Calculated properties

crystal; symmetry; case; theory; resistivity's change with a tenth of the assumed scattering rate [%]; paramagnet's electronic thermal conductivity at 600 K by DMFT [W/(m K)]
CoPt; I4_1/amd; double counting: fixed, bands: r2scan, kelvin: 600; r²SCAN+DMFT at 600 K with a fixed double counting; 25; 37.6